Computed values

Task: estimate the DFT-r2SCAN result for InTiO in P-1.
Answer: volume 15.1 Å³ per atom

Task: estimate the DFT-r2SCAN result for Mn₄Zn in I4/m, No. 87.
Answer: volume 14.5 Å³ per atom

Q: What does DFT-r2SCAN give for Au₄ZrO₄ in C2/c, No. 15?
A: The volume is 15.9 Å³ per atom.

Q: What does DFT-r2SCAN give for HfFeP in P6̄2m, No. 189?
A: The volume is 14.0 Å³ per atom.

Task: estimate the DFT-r2SCAN result for Li₃O in P4/nmm, No. 129.
Answer: volume 11.1 Å³ per atom

Q: What does r²SCAN+rVV10 give for Cr₂SnBi₄ in P4/mmm, No. 123?
A: The volume is 26.9 Å³ per atom.

Task: estimate the r²SCAN+U result for MnVO₃ in Cc, No. 9.
Answer: volume 10.4 Å³ per atom

Task: estimate the r²SCAN+rVV10 result for GaGeBi2 in P3.
Answer: volume 31.1 Å³ per atom

Task: estimate the DFT-r2SCAN result for Cs₂ZnSiS₄ in C2, No. 5.
Answer: volume 30.8 Å³ per atom

Task: estimate the DFT-r2SCAN result for Al₂HfN₃ in P6₃/mmc, No. 194.
Answer: volume 11.1 Å³ per atom

Q: What does DFT-r2SCAN give for RbSrNbO4 in P212121?
A: The volume is 17.3 Å³ per atom.

Q: What does rev-vdW-DF2 give for tin sesquiselenide in R3̄m, No. 166?
A: The volume is 26.1 Å³ per atom.

Task: estimate the r²SCAN+rVV10 result for ordered Cr₂Se₁.₅S₁.₅ in Cmc2₁, No. 36.
Answer: volume 18.4 Å³ per atom

Task: estimate the DFT-r2SCAN result for Zn₂RhIr₃S₈ in P4̄3m, No. 215.
Answer: volume 17.8 Å³ per atom

Task: estimate the DFT-r2SCAN result for Hf₆FeAl₂ in P6̄2m, No. 189.
Answer: volume 19.5 Å³ per atom

Q: What does DFT-r2SCAN give for Al₂MoO₆ in P4₂/mnm, No. 136 (spin polarisation off)?
A: The volume is 9.6 Å³ per atom.